Computed values

Calculations on KLaHf2O6 (P4/mmm) with HSEsol yield a computed smallest direct gap of 5.130 eV. With HSE06@PBE, we obtain for cristobalite-type BPO4 (I-4) (-2% biaxial strain in the (001) plane) a computed smallest direct gap of 9.586 eV.